Simulation summary

MoPt3 (Pm-3m, #221) | DFT (PBEsol) | lowest optical-branch frequency at the BZ center (negative for an imaginary mode): 112.1 cm-1
TaW (Cmme, #67) | MS-PBEl | V/N: 16.6 Å³/atom
ordered InP0.75As0.25 (P3m1, #156), uniaxial [0001] strain of +1.6% | r2SCAN meta-GGA | strain energy: 2.407 meV atom⁻¹ | stress along the uniaxial loading direction (positive for tension): 1.824 GPa
AgMgAlTe3 (Cm, #8) | DFT (PBEsol) (remark: doubtful) | hole conductivity effective mass (directional harmonic mean): 0.603 mₑ
In2Ga2TeSe2S (Cm) | HSE06+D3(BJ) | electron effective mass: 0.17 mₑ
BaSnPbO3 (Cc, #9) | BEEF-vdW (remark: doubtful) | hole conductivity effective mass (directional harmonic mean): 0.901 mₑ
Hf2TiS5Se (Cm, #8) | rVV10 | computed direct band gap: 0.467 eV
Mg2Zn2S3Te (P3m1) | DFT-LDA | C44: 16.42 GPa | ν_H: 0.348 | longitudinal sound velocity v_l (polycrystalline): 4.912 km/s | aggregate shear-wave velocity V_S: 2.369 km/s | elastic Debye temperature θ_D: 281.5 K
La3ZnIn2 (P4/mmm, #123) | DFT-LDA | electronic DOS in a window of about ±0.2 eV centered on the Fermi energy: 0.827 states/eV per atom
Pd3Si2 (R-3m, #166) | DFT (PBEsol) (remark: without LO-TO splitting) | maximum zone-center phonon frequency (no LO-TO splitting): 388 cm-1
potassium metagallate (Pna2_1, #33) | r2SCAN meta-GGA | density: 3.822 g/cm³ | average nearest-neighbour interatomic distance: 2.041 Å | a-axis length: 5.526 Å | cell parameter along the b axis: 8.072 Å | c: 5.488 Å | average of the 4 shortest interatomic distances from the Ga site: 1.846 Å; vs experiment: KGaO2 (Pbca): density 3.78 g/cm³
Na2MnSnS4 (I-4, #82), in the Na2MnSnSe4 lattice | r2SCAN meta-GGA | magnetic moment: 0.00 μB/atom
Zn4InGaO7 (P6_3/mmc, #194), uniaxially strained by +3% along [1-100], zero transverse strain | r2SCAN meta-GGA | strain energy: 7.641 meV atom⁻¹ | stress along the uniaxial loading direction (positive for tension): 6.814 GPa
Ti3Mo2 (R-3m) | SevenNet-0 (machine-learned potential) | C44: 29.38 GPa | ν_H: 0.418 | longitudinal sound velocity v_l (polycrystalline): 5.545 km/s | aggregate shear-wave velocity V_S: 2.084 km/s | elastic Debye temperature θ_D: 279.0 K; vs experiment: Ti0.6Mo0.4 (alloy, bcc (β), Im-3m): Debye temperature 365 K (calorimetric, low-temperature specific heat)
Bi4Se3O4 (Amm2), -2.4% biaxial strain in the (010) plane | SevenNet-0 (machine-learned potential) (remark: without LO-TO splitting) | maximum zone-center phonon frequency (no LO-TO splitting): 374 cm-1
TiSn2S6 (P-31m, #162) | HSE06+D3(BJ) | V/N: 20.8 Å³/atom